Computed values

bare Mo(110), bis(tert-butylimido)bis(dimethylamido)molybdenum adsorbed on a full inhibitor layer of acetic acid (bound by AcOH → C2H3O* + O* + ½ H2; 3.9 per nm²), 1.54 nm² cell by transition-state theory on optB88-vdW//r2SCAN+rVV10 (remark: not checked against measurements; with estimated vibrations) → Arrhenius activation energy for molecular desorption (250 °C) 1.10 eV, log10 of the first-order rate constant for molecular desorption in s⁻¹ at 150 °C 6.6, log10 of the first-order rate constant for molecular desorption in s⁻¹ at 250 °C 9.1, log10 of the first-order rate constant for molecular desorption in s⁻¹ at 350 °C 10.8
bare Cu(111), HfCl4 adsorbed on a full inhibitor layer of ethanethiol (bound by EtSH → C2H5S* + ½ H2; 6.1 per nm²), less one molecule per cell,, 1.48 nm² cell by transition-state theory on rev-vdW-DF2//r2SCAN+rVV10 (remark: not checked against measurements; the inhibitors move aside, over an unknown barrier; with estimated vibrations) → Arrhenius activation energy for molecular desorption (250 °C) 0.78 eV, log10 of the first-order rate constant for molecular desorption in s⁻¹ at 150 °C 7.5, log10 of the first-order rate constant for molecular desorption in s⁻¹ at 250 °C 9.3, log10 of the first-order rate constant for molecular desorption in s⁻¹ at 350 °C 10.5
methylated a-SiO₂ representing SiOCH, with surface densities of 2.8 nm⁻² for Si-CH₃ and 1.4 nm⁻² for OH, bis(ethylcyclopentadienyl)ruthenium adsorbed on a full inhibitor layer of butyltrihydroxysilane (bound by Si(nBu)(OH)3 → SiC4H11O3* + H*; 2.8 per nm²), less one molecule per cell,, supercell area of 1.45 nm² by transition-state theory on ωB97M-V//r2SCAN+rVV10 (remark: not checked against measurements; one patch of a glass that a learned potential made; the slab may have a lower form; with estimated vibrations) → Arrhenius activation energy for molecular desorption (250 °C) 0.92 eV, log10 of the first-order rate constant for molecular desorption in s⁻¹ at 150 °C 7.3, log10 of the first-order rate constant for molecular desorption in s⁻¹ at 250 °C 9.4, log10 of the first-order rate constant for molecular desorption in s⁻¹ at 350 °C 10.8
W (110), bare, tetrakis(dimethylamido)hafnium adsorbed on a full inhibitor layer of benzotriazole (bound by benzotriazole → C6H5N3*; 2.0 per nm²), supercell area of 1.48 nm² by transition-state theory on r2SCAN+rVV10 (remark: not checked against measurements; with estimated vibrations) → Arrhenius activation energy for molecular desorption (250 °C) 1.01 eV, log10 of the prefactor of molecular desorption in s⁻¹ at 250 °C 19.1, log10 of the first-order rate constant for molecular desorption in s⁻¹ at 150 °C 7.0, log10 of the first-order rate constant for molecular desorption in s⁻¹ at 250 °C 9.3, log10 of the first-order rate constant for molecular desorption in s⁻¹ at 350 °C 10.9
bare Co(0001), pentakis(dimethylamido)tantalum adsorbed, 0.84 nm² cell by transition-state theory on optB88-vdW//r2SCAN+rVV10 (remark: not checked against measurements; crowded by its periodic images) → Arrhenius activation energy for molecular desorption (250 °C) 1.45 eV, log10 of the first-order rate constant for molecular desorption in s⁻¹ at 150 °C 1.2, log10 of the first-order rate constant for molecular desorption in s⁻¹ at 250 °C 4.6, log10 of the first-order rate constant for molecular desorption in s⁻¹ at 350 °C 6.8, log10 of the first-order rate constant for molecular desorption in s⁻¹ at 450 °C 8.4
amorphous Si3N4 with 4.3 NH2 and 4.3 NH per nm², methoxytrimethylsilane adsorbed, 1.16 nm² cell by transition-state theory on optB88-vdW//r2SCAN+rVV10 (remark: not checked against measurements; one patch of a glass that a learned potential made; the slab has a lower form) → Arrhenius activation energy for molecular desorption (250 °C) 0.72 eV, log10 of the first-order rate constant for molecular desorption in s⁻¹ at 150 °C 8.8, log10 of the first-order rate constant for molecular desorption in s⁻¹ at 250 °C 10.4, log10 of the first-order rate constant for molecular desorption in s⁻¹ at 350 °C 11.5, log10 of the first-order rate constant for molecular desorption in s⁻¹ at 450 °C 12.3
amorphous HfO₂ with 6.7 OH/nm², H2O adsorbed on a full inhibitor layer of hexamethyldisilazane (bound by SiMe3(NHSiMe3) + H* → SiC3H9* + SiC3H11N; 2.5 per nm²), supercell area of 1.19 nm² by transition-state theory on rev-vdW-DF2//r2SCAN+rVV10 (remark: r2SCAN+rVV10 missed its lab check on layers' densities and losses; one patch of a glass that a learned potential made) → Arrhenius activation energy for molecular desorption (250 °C) 0.75 eV, log10 of the first-order rate constant for molecular desorption in s⁻¹ at 150 °C 7.6, log10 of the first-order rate constant for molecular desorption in s⁻¹ at 250 °C 9.3, log10 of the first-order rate constant for molecular desorption in s⁻¹ at 350 °C 10.5, log10 of the first-order rate constant for molecular desorption in s⁻¹ at 450 °C 11.3
amorphous TiO₂ with 4.1 OH/nm², trichloro(cyclopentadienyl)hafnium adsorbed, supercell area of 1.46 nm² by transition-state theory on rev-vdW-DF2//r2SCAN+rVV10 (remark: not checked against measurements; one patch of a glass that a learned potential made) → Arrhenius activation energy for molecular desorption (250 °C) 1.32 eV, log10 of the first-order rate constant for molecular desorption in s⁻¹ at 150 °C 3.4, log10 of the first-order rate constant for molecular desorption in s⁻¹ at 250 °C 6.4, log10 of the first-order rate constant for molecular desorption in s⁻¹ at 350 °C 8.5, log10 of the first-order rate constant for molecular desorption in s⁻¹ at 450 °C 9.9
Ru (0001), bare, AlCl3 adsorbed on a full inhibitor layer of aniline (bound by aniline → C6H6N* + ½ H2; 1.9 per nm²), supercell area of 1.57 nm² by transition-state theory on r2SCAN+rVV10 (remark: not checked against measurements; with estimated vibrations) → Arrhenius activation energy for molecular desorption (250 °C) 2.66 eV, log10 of the prefactor of molecular desorption in s⁻¹ at 250 °C 17.1, log10 of the first-order rate constant for molecular desorption in s⁻¹ at 150 °C -14.6, log10 of the first-order rate constant for molecular desorption in s⁻¹ at 250 °C -8.5, log10 of the first-order rate constant for molecular desorption in s⁻¹ at 350 °C -4.4
amorphous Al₂O₃ with 7.2 OH/nm², dicarbonyl(methylcyclopentadienyl)(nitrosyl)molybdenum adsorbed on a full inhibitor layer of acetylacetone (enol) (bound by Hacac + OH* → C5H7O2* + H2O; 3.6 per nm²), supercell area of 1.11 nm² by transition-state theory on HSE06-D3(BJ)//r2SCAN+rVV10 (remark: not checked against measurements; one patch of a glass that a learned potential made; the slab has a lower form; with estimated vibrations) → Arrhenius activation energy for molecular desorption (250 °C) 0.54 eV, log10 of the first-order rate constant for molecular desorption in s⁻¹ at 150 °C 11.4, log10 of the first-order rate constant for molecular desorption in s⁻¹ at 250 °C 12.7
bare TiN(100) surface, tricarbonyl(trimethylenemethane)ruthenium adsorbed on a full inhibitor layer of bis(dimethylamino)dimethylsilane (bound by SiMe2(NMe2)2 → SiC4H12N* + C2H6N*; 1.1 per nm²), less one molecule per cell,, supercell area of 1.78 nm² by transition-state theory on optB88-vdW//r2SCAN+rVV10 (remark: not checked against measurements; its electronic state is in doubt; the adsorbed precursor has a lower state, perhaps behind a barrier; with estimated vibrations) → Arrhenius activation energy for molecular desorption (250 °C) 0.97 eV, log10 of the first-order rate constant for molecular desorption in s⁻¹ at 150 °C 8.2, log10 of the first-order rate constant for molecular desorption in s⁻¹ at 250 °C 10.4, log10 of the first-order rate constant for molecular desorption in s⁻¹ at 350 °C 11.8
hydroxylated monoclinic ZrO2(-111), with 4.5 bridging OH per nm², (ethylcyclopentadienyl)(pyrrolyl)ruthenium adsorbed, 1.33 nm² cell by transition-state theory on ωB97M-V//r2SCAN+rVV10 (remark: not checked against measurements) → Arrhenius activation energy for molecular desorption (250 °C) 1.68 eV, log10 of the first-order rate constant for molecular desorption in s⁻¹ at 150 °C -1.3, log10 of the first-order rate constant for molecular desorption in s⁻¹ at 250 °C 2.5, log10 of the first-order rate constant for molecular desorption in s⁻¹ at 350 °C 5.1, log10 of the first-order rate constant for molecular desorption in s⁻¹ at 450 °C 6.9